Computed values

crystal, symmetry, system, method, remark, result
CdCl2, "R-3m, rhombohedral", ε_biax = +2.4% in the (0001) plane, PET-OMat-S+D3(BJ) (machine-learned potential), -, "strain energy 5.553 meV atom⁻¹; average in-plane normal stress (+ tensile, − compressive) 1.414 GPa"
Mg2Si, Fm-3m, +1% biaxial strain in the (110) plane, r2SCAN, -, "strain energy 1.834 meV atom⁻¹; average in-plane normal stress (+ tensile, − compressive) 1.369 GPa"
ZnTe, -, ε_biax = -0.5% in the (111) plane, bond-order (force field), -, "strain energy 0.428 meV atom⁻¹; average in-plane normal stress (+ tensile, − compressive) -0.506 GPa"
ScAl2N3, "I-4m2, tetragonal", -1% uniaxial deformation along [110], SevenNet-0 (machine-learned potential), -, "strain energy 0.418 meV atom⁻¹; σ (uniaxial, tension positive) -1.097 GPa"
MgZn2O3, "I-4m2, tetragonal", +1.5% uniaxial deformation along [001], PET-MAD-S 1.6 (machine-learned potential), -, "strain energy 0.447 meV atom⁻¹; σ (uniaxial, tension positive) 0.849 GPa"
KTaO3, Pm-3m, -2.4% biaxial strain in the (001) plane, CHGNet 0.3.0 (machine-learned potential), -, "strain energy 22.16 meV atom⁻¹; average in-plane normal stress (+ tensile, − compressive) -11.67 GPa"
zinc-blende CdTe, F-43m, +2.25% biaxial strain in the (111) plane, PBEsol, -, "strain energy 7.389 meV atom⁻¹; average in-plane normal stress (+ tensile, − compressive) 1.597 GPa"
SiC, "P3m1, trigonal", "+2% strain along [1-100], no Poisson relaxation", PBEsol, -, "strain energy 6.186 meV atom⁻¹; σ (uniaxial, tension positive) 9.159 GPa"
rock-salt NaF, -, ε_biax = +0.5% in the (001) plane, PBEsol, -, "strain energy 0.185 meV atom⁻¹; average in-plane normal stress (+ tensile, − compressive) 0.550 GPa"
BeZn2S2Se, "P3m1, trigonal", ε_biax = +3% in the (0001) plane, PET-OMat-S (machine-learned potential), -, "strain energy 14.61 meV atom⁻¹; average in-plane normal stress (+ tensile, − compressive) 3.821 GPa"
rock-salt NbC, Fm-3m, +0.8% biaxial strain in the (001) plane, PET-OMat-S (machine-learned potential), -, "strain energy 2.862 meV atom⁻¹; average in-plane normal stress (+ tensile, − compressive) 4.888 GPa"
AlAs, -, "-2.4% biaxial strain in (110), no Poisson relaxation", GFN1-xTB (tight binding), -, "strain energy 13.04 meV atom⁻¹; average in-plane normal stress (+ tensile, − compressive) -4.228 GPa"
rock-salt CaSe, Fm-3m, -2% biaxial strain in the (001) plane, PET-MAD-S 1.6 (machine-learned potential), -, "strain energy 8.818 meV atom⁻¹; average in-plane normal stress (+ tensile, − compressive) -2.830 GPa"
rock-salt MgSe, -, [110]–[001] shear strain: +1.8%, LDA, -, strain energy 0.906 meV atom⁻¹; shear stress 0.823 GPa
B2 RhAl, "Pm-3m, cubic", "-1.5% strain along [111], no Poisson relaxation", PET-OMAD-S (machine-learned potential), -, "strain energy 3.304 meV atom⁻¹; σ (uniaxial, tension positive) -5.517 GPa"
Al2PAs, "P3m1, trigonal", ε_biax = +1.2% in the (0001) plane, PET-MAD-S 1.6 (machine-learned potential), -, "strain energy 3.385 meV atom⁻¹; average in-plane normal stress (+ tensile, − compressive) 2.042 GPa"
zinc-blende BP, "F-43m, cubic", +0.75% uniaxial deformation along [111], WC, -, "strain energy 0.813 meV atom⁻¹; σ (uniaxial, tension positive) 2.934 GPa"
GaAs, -, +1.2% uniaxial deformation along [110], r2SCAN, -, "strain energy 1.193 meV atom⁻¹; σ (uniaxial, tension positive) 1.383 GPa"
beta-Sn, I41/amd, "+2% biaxial strain in the (001) plane, other dimensions held", r2SCAN, doubtful, strain energy 8.818 meV atom⁻¹
SiGe, "P-3m1, trigonal", "+3.6% strain along [0001], no Poisson relaxation", MACE-MPA-0 (machine-learned potential), -, "strain energy 15.49 meV atom⁻¹; σ (uniaxial, tension positive) 6.037 GPa"
PtS, P42/mmc, "+1% uniaxial strain along [001], other dimensions held", PBE, -, "strain energy 1.661 meV atom⁻¹; σ (uniaxial, tension positive) 2.783 GPa"
GaN, -, -1% uniaxial deformation along [0001], PBEsol, -, "strain energy 1.271 meV atom⁻¹; σ (uniaxial, tension positive) -3.487 GPa"
body-centered tetragonal In, -, ε_biax = +1% in the (110) plane, PBEsol, doubtful, strain energy 0.933 meV atom⁻¹
Cs2TiCl6, "Fm-3m, cubic", "+1.6% biaxial strain in (001), no Poisson relaxation", r2SCAN, -, "strain energy 0.493 meV atom⁻¹; average in-plane normal stress (+ tensile, − compressive) 0.415 GPa"
MgBe2N2, "P-3m1, trigonal", -1% uniaxial deformation along [0001], TPSS, -, "strain energy 1.261 meV atom⁻¹; σ (uniaxial, tension positive) -3.951 GPa"
InAlN2, "P3m1, trigonal", ε_biax = -0.8% in the (0001) plane, r2SCAN, -, "strain energy 1.798 meV atom⁻¹; average in-plane normal stress (+ tensile, − compressive) -2.748 GPa"
InAlP2, P-4m2, +0.8% biaxial strain in the (100) plane, GFN1-xTB (tight binding), -, "strain energy 1.140 meV atom⁻¹; average in-plane normal stress (+ tensile, − compressive) 0.968 GPa"
HfPtSi, F-43m, +1.5% biaxial strain in the (111) plane, SevenNet-l3i5 (machine-learned potential), -, "strain energy 4.532 meV atom⁻¹; average in-plane normal stress (+ tensile, − compressive) 2.568 GPa"
SrGaSnH, "P3m1, trigonal", ε_biax = +1.6% in the (0001) plane, r2SCAN, -, "strain energy 4.358 meV atom⁻¹; average in-plane normal stress (+ tensile, − compressive) 1.990 GPa"
AlBN2, "R3m, rhombohedral", "+1.6% biaxial strain in (0001), no Poisson relaxation", PBEsol, -, "strain energy 7.545 meV atom⁻¹; average in-plane normal stress (+ tensile, − compressive) 9.020 GPa"
AlH3, R-3c, -1% biaxial strain in the (10-10) plane, LDA, -, "strain energy 1.040 meV atom⁻¹; average in-plane normal stress (+ tensile, − compressive) -1.336 GPa"
α-Zr, -, +2.4% uniaxial deformation along [11-20], PET-OMat-S (machine-learned potential), -, "strain energy 2.866 meV atom⁻¹; σ (uniaxial, tension positive) 1.528 GPa"